DFT results

Ge dangling bond with two Ge and one O back bonds near the Ge(001)/SiO2 interface (0.6 Å into the Ge from interface 1, total charge 0, reaction: Ge• + HCl → Ge-Cl + H) was studied in hybrid DFT (HSE06) (remark: one path at one site in one model; the released atom ends up bonded, not free; an end point may not be fully relaxed; may include a change elsewhere in the stack; not checked against measurements), where its energy of the final state with respect to the neutral dangling bond plus free HCl equals 1.32 eV.